{"compound": "amorphous HfO2 on amorphous InGaZnO4", "system": "Hf atom (bonded to 6 O at 1.98 to 2.34 Å; 2.3 Å from the defect's centre; 0.8 Å into the amorphous HfO2 from the interface) at an O vacancy (charge 0; 1.9 Å into the amorphous HfO2 from the interface) in a stack", "method": "PBEsol ΔSCF on HSE06 geometries", "remark": "atoms' shifts narrowly missed their lab check; one small model of the interface; includes a wider rearrangement of the stack; atoms move off their sites; the carrier is trapped on other atoms nearby; the frozen core made Hf's shifts 21% too large in test molecules", "XPS binding-energy shift of Hf 4f from the same atom's defect-free value [eV]": -0.16, "initial-state contribution to the Hf 4f core-level shift relative to the same atom without the defect [eV]": -0.16, "final-state contribution to the Hf 4f core-level shift relative to the same atom without the defect [eV]": 0.00}
{"compound": "amorphous HfO2 on an amorphous InGa3Zn2O8 substrate", "system": "Hf atom (bonded to 8 O at 2.00 to 2.60 Å; 3.4 Å from the defect's centre; 3.0 Å into the amorphous HfO2 from the interface) at an O vacancy with added N (charge +5; 0.3 Å into the amorphous HfO2 from the interface) in a stack", "method": "HSE06 ΔSCF", "remark": "atoms' shifts narrowly missed their lab check; one small model of the interface; includes a wider rearrangement of the stack; atoms move off their sites; the frozen core made Hf's shifts 21% too large in test molecules", "Hf 4f binding energy shift relative to the average inside the defect-free amorphous HfO2 [eV]": 0.78}
{"compound": "monoclinic HfO2", "space_group": "#14", "system": "In-S pair (In_Hf–S_O), charge -1, on the O site with 3 Hf at 2.04 to 2.14 Å, atom: Hf with 6 O at 2.04 to 2.27 Å and 1 S at 2.53 Å, 2.5 Å from the defect", "method": "r2SCAN ΔSCF", "remark": "such values missed their lab check, which had only other elements; the frozen core may make Hf's shifts 10 to 20% too large", "ΔBE(Hf 4f) vs. defect-free bulk [eV]": -0.34, "Hf 4f BE shift due to initial-state effects, relative to the perfect lattice [eV]": -0.19, "final-state term of the Hf 4f CLS (referenced to the defect-free bulk) [eV]": -0.15}
{"compound": "zircon-type HfSiO4", "system": "N-P pair (N_O–P_Si), charge 0, atom: Hf with 1 N at 2.11 Å and 7 O at 2.12 to 2.30 Å, 2.1 Å from the defect", "method": "PBEsol ΔSCF on r2SCAN geometries", "remark": "such values missed their lab check, which had only other elements; the frozen core may make Hf's shifts 10 to 20% too large", "ΔBE(Hf 4f) vs. defect-free bulk [eV]": -0.40}
{"compound": "HfSiO4-on-silicon system with (001) substrate orientation", "system": "Hf atom (bonded to 4 O at 1.92 to 2.27 Å and 1 Si at 2.81 Å; 2.0 Å from the defect's centre; 1.6 Å into the amorphous HfSiO4 from the interface) at an O vacancy (charge 0; 2.8 Å into the amorphous HfSiO4 from the interface) in a stack", "method": "HSE06 ΔSCF", "remark": "atoms' shifts narrowly missed their lab check; one small model of the interface; includes a wider rearrangement of the stack; atoms move off their sites; the frozen core made Hf's shifts 21% too large in test molecules", "XPS binding-energy shift of Hf 4f from the same atom's defect-free value [eV]": -0.64}
{"compound": "amorphous HfO2 on an amorphous In3GaZn2O8 substrate", "system": "Hf atom (bonded to 6 O at 1.98 to 2.26 Å; 2.6 Å from the defect's centre; 3.0 Å into the amorphous HfO2 from the interface) at interstitial H (charge +1; 0.7 Å into the amorphous HfO2 from the interface) in a stack", "method": "r2SCAN ΔSCF on HSE06 geometries", "remark": "atoms' shifts narrowly missed their lab check; one small model of the interface; the frozen core made Hf's shifts 21% too large in test molecules", "XPS binding-energy shift of Hf 4f from the same atom's defect-free value [eV]": 0.36}
{"compound": "(100)-oriented orthorhombic Hf0.5Zr0.5O2 on amorphous SiO2", "system": "Hf atom (bonded to 6 O at 1.92 to 2.71 Å and 1 Si at 2.60 Å; 2.2 Å from the defect's centre; 1.2 Å into the orthorhombic Hf0.5Zr0.5O2 from the interface) at an O vacancy (charge -2; 0.4 Å into the orthorhombic Hf0.5Zr0.5O2 from the interface) in a stack", "method": "r2SCAN ΔSCF on HSE06 geometries", "remark": "atoms' shifts narrowly missed their lab check; one small model of the interface; the alloy is an ordered stand-in; the frozen core made Hf's shifts 21% too large in test molecules", "XPS binding-energy shift of Hf 4f from the same atom's defect-free value [eV]": -1.63}
{"compound": "amorphous HfO2 on monolayer WSe2", "system": "Hf atom (bonded to 6 O at 1.99 to 2.21 Å and 1 Cl at 2.64 Å; bonded to the added Cl; 2.3 Å into the amorphous HfO2 from the interface) at an O dangling bond (backed by two Hf) with Cl in place of the O (charge 0; 0.9 Å into the amorphous HfO2 from the interface) in a stack", "method": "HSE06 ΔSCF on HSE06+D3(BJ) geometries", "remark": "atoms' shifts narrowly missed their lab check; one small model of the interface; the frozen core made Hf's shifts 21% too large in test molecules", "Hf 4f binding energy shift relative to the average inside the defect-free amorphous HfO2 [eV]": -0.10}